Computed values

Within HSE06 on r2SCAN geometries, a Zn atom (bonded to 4 O; 3.71 Å from the defect) at an O vacancy holding two H (charge +2; as one H on metal and a hydroxyl; the missing O was bonded to 1 In, 1 Ga and 1 Zn; nearest metals In at 2.0 Å, Ga at 2.0 Å, Zn at 2.5 Å, Zn at 2.9 Å and Ga at 2.9 Å) in amorphous phase of InGaZnO₄ (3 K/ps quench) (remark: such values missed their lab check; a learned potential made the glass) is found to have a ⁶⁷Zn quadrupole coupling constant (C_Q) of -14.1 MHz.